{"formula": "KMnSbI6", "sg": "P312", "xc": "r2SCAN+U+rVV10", "ab-plane hole mass [m0]": 5.3, "hole effective mass along c [m0]": 3.7}